Computed values

According to r2SCAN meta-GGA, tetragonal RbTi2OSe2 (space group P4/mmm, no. 123) has a bulk modulus of 53 GPa.